First-principles data

1. Pd3Cu2Ge in Cmmm, -1% uniaxial strain along [010]: hybrid DFT (HSE06) lowest Γ-point phonon frequency excluding acoustic modes (imaginary reported as negative) 89.21 cm-1